First-principles data

When Zn3Al4 intermetallic (P6/mmm) is calculated with r²SCAN, the resistivity times mean free path along worst axis is 8.09 ×10⁻¹⁶ Ω m². When NbCoRhPt intermetallic (Pmmm) is calculated with r²SCAN, the resistivity times mean free path along worst axis is 44.8 ×10⁻¹⁶ Ω m². We ran r²SCAN on SrMgAg2Al (I-4m2) and found that its resistivity times mean free path along worst axis is 21.0 ×10⁻¹⁶ Ω m². When Ba2CuAu3 intermetallic (Fmmm) is calculated with r²SCAN, the resistivity times mean free path along worst axis is 37.5 ×10⁻¹⁶ Ω m². When Ti3TaC2As2 (P3m1) is calculated with r²SCAN, the resistivity times mean free path along worst axis is 20.4 ×10⁻¹⁶ Ω m². When Y5PTe4 (I4/mmm) is calculated with r²SCAN+rVV10, the resistivity times mean free path along worst axis is 103 ×10⁻¹⁶ Ω m². When Ca8InSn2 intermetallic (C2/m) is calculated with r²SCAN, the resistivity times mean free path along worst axis is 69.3 ×10⁻¹⁶ Ω m² and the spin polarisation of current is 11 %. We ran r²SCAN on Zr2Pd intermetallic (I4/mcm) and found that its resistivity times mean free path along worst axis is 18.4 ×10⁻¹⁶ Ω m². When ScAu6Zn6 intermetallic (Immm) is calculated with r²SCAN, the resistivity times mean free path along worst axis is 16.4 ×10⁻¹⁶ Ω m². When barium silver aluminum germanide (Ba2Ag3AlGe4) (P-4m2) is calculated with r²SCAN, the resistivity times mean free path along worst axis is 52.1 ×10⁻¹⁶ Ω m². When Y2ScRhGa3Ge2 (Amm2) is calculated with r²SCAN, the resistivity times mean free path along worst axis is 38.2 ×10⁻¹⁶ Ω m². We ran r²SCAN on platinum selenide (Pt3Se2) (R32) and found that its resistivity times mean free path along worst axis is 22.4 ×10⁻¹⁶ Ω m².